{"compound": "zinc-blende GaP", "space_group": "F-43m", "system": "Sb on Ga's site, charge -1, spin 1/2, about C3v symmetry, nucleus: P with 4 Ga at 2.36 to 2.37 Å, 3.85 Å from the atom with the most spin, mean of 3 alike", "method": "r2SCAN on HSE06 geometries", "remark": "the isotropic part lacks core polarization", "isotropic ³¹P hyperfine coupling constant [MHz]": 54.5, "b(³¹P) (A∥ = a + 2b) [MHz]": 1.97}
{"compound": "indium monophosphide", "system": "Na replacing In (NaIn), charge -1, spin 1/2, about C3v symmetry, nucleus: P with 4 In at 2.56 Å, 3.86 Å from the atom with the most spin, mean of 3 alike", "method": "DD-PBE0 on HSE06 geometries", "remark": "the isotropic part lacks core polarization", "isotropic ³¹P hyperfine coupling constant [MHz]": 21.9, "b(³¹P) (A∥ = a + 2b) [MHz]": 19.8}